Simulation summary

K2Po (I4/mmm) by r²SCAN -> static εr 5.9